1. AuBr6Cu2Rb2 (C2/m, monoclinic): r²SCAN+rVV10 4p-projected electron count per Br site in the occupied bands 5.5, occupied Br 4p band centre relative to EF -3.24 eV
2. N4Sc2TiZr (P2/m, monoclinic): DFT (r2SCAN) shear elastic modulus 181 GPa, elastic modulus (E) 435 GPa, ν 0.20, mass density 5.36 g/cm³, bulk modulus (K) 243 GPa, elastic anisotropy (universal index) 0.01
3. Cd2MgS3 (Imm2, orthorhombic): DFT (r2SCAN) ratio of bulk to shear moduli (K/G) 3.28, longitudinal elastic wave velocity (vl) 4.65 km s⁻¹, shear wave velocity 2.16 km s⁻¹, average speed of sound 2.44 km s⁻¹, TD 250 K, minimum lattice contribution to the thermal conductivity 0.59 W/mK
4. AgIr3Sc4 (R-3m, rhombohedral): DFT (r2SCAN) ε″ (interband, 0.5 eV) 61, ε″ (interband, 0.75 eV) 33, ε″ (interband, 1 eV) 57, ε″ (interband, 1.25 eV) 36, ε″ (interband, 1.5 eV) 23, ε″ (interband, 2 eV) 13